Computed values

With r2SCAN meta-GGA, we obtain for an O atom (bonded to 4 In; 3.84 Å from the defect) at an O vacancy holding two H (charge 0; as two H on metals; the missing O was bonded to 4 In; nearest metals In at 2.0 Å, In at 2.2 Å, In at 2.3 Å, In at 2.6 Å and In at 3.7 Å) in In2O3 in the amorphous state (remark: not checked against measurements; a learned potential made the glass; with the core hole its sign may differ) an initial-state O 1s binding energy relative to the average for oxygen in the defect-free film of 0.22 eV and an initial-state O 1s core-level binding energy shift relative to the same atom in the defect-free structure of 0.18 eV.